Calculated properties

At the HSE06 level, Ni6Rh2Zn in C2/m, No. 12 shows a computed bandgap of 0.00 eV.

At the HSE06 level, Ag2UW2O10 in Pnma, No. 62 shows a computed bandgap of 2.72 eV.